{"formula": "CuS2Zn", "sg": "R3m", "xc": "r²SCAN", "density [g/cm³]": 4.39, "energy above competing phases [meV/atom]": 29, "cohesive energy [eV/atom]": 3.43, "states at Fermi level [per eV per atom]": 0.14}
{"formula": "Br2H2MgSi2", "sg": "R-3m", "xc": "r2SCAN+rVV10", "density [g/cm³]": 2.75, "energy above competing phases [meV/atom]": 30, "cohesive energy [eV/atom]": 3.43}
{"formula": "GdBiFe2O6", "sg": "Pmn21", "xc": "r²SCAN", "density [g/cm³]": 8.13, "cohesive energy [eV/atom]": 5.37}
{"formula": "CHf2Se MAX phase", "xc": "r²SCAN", "density [g/cm³]": 11.73, "energy above competing phases [meV/atom]": -99, "cohesive energy [eV/atom]": 7.02, "states at Fermi level [per eV per atom]": 0.145}
{"formula": "CsLuO12Pr2Re2", "sg": "R-3", "xc": "r2SCAN0", "density [g/cm³]": 5.71, "energy above competing phases [meV/atom]": 63}
{"formula": "Al3Ca3Ge3KO14", "sg": "Cm", "xc": "r²SCAN", "density [g/cm³]": 3.51, "energy above competing phases [meV/atom]": 52, "cohesive energy [eV/atom]": 5.62}
{"formula": "Bi2Ti2O7", "sg": "Ima2", "xc": "r²SCAN", "density [g/cm³]": 7.25, "energy above competing phases [meV/atom]": 18, "cohesive energy [eV/atom]": 5.49}
{"formula": "MgNiP", "sg": "F-43m", "xc": "r²SCAN", "density [g/cm³]": 4.40, "cohesive energy [eV/atom]": 3.73, "states at Fermi level [per eV per atom]": 0.52}
{"formula": "Mo2N4Zr", "sg": "Cc", "xc": "r²SCAN", "density [g/cm³]": 7.06, "energy above competing phases [meV/atom]": -118, "cohesive energy [eV/atom]": 6.25}
{"formula": "DyMgNi4", "sg": "F-43m", "xc": "r²SCAN", "density [g/cm³]": 8.43, "energy above competing phases [meV/atom]": -40, "states at Fermi level [per eV per atom]": 0.67}
{"formula": "BNi4Y", "sg": "P6/mmm", "xc": "PBEsol", "density [g/cm³]": 7.73, "energy above competing phases [meV/atom]": -24, "states at Fermi level [per eV per atom]": 0.40}
{"formula": "Cu3Ge4HgLi8", "sg": "P-43m", "xc": "r2SCAN+rVV10", "density [g/cm³]": 5.63, "energy above competing phases [meV/atom]": 5, "cohesive energy [eV/atom]": 2.97, "states at Fermi level [per eV per atom]": 0.24}
{"formula": "GaGeSe", "sg": "R-3m", "xc": "r2SCAN+D4", "density [g/cm³]": 5.08}
{"formula": "BaI12Rb12Sn5", "sg": "P3m1", "xc": "r²SCAN", "density [g/cm³]": 3.85, "energy above competing phases [meV/atom]": 37, "cohesive energy [eV/atom]": 2.83, "states at Fermi level [per eV per atom]": 0.08}
{"formula": "Al2RhRu", "sg": "Fm-3m", "xc": "PBEsol", "density [g/cm³]": 8.18, "energy above competing phases [meV/atom]": -16, "states at Fermi level [per eV per atom]": 0.27}
{"formula": "MgO2V", "sg": "P4/mmm", "xc": "r2SCAN+U", "density [g/cm³]": 4.56}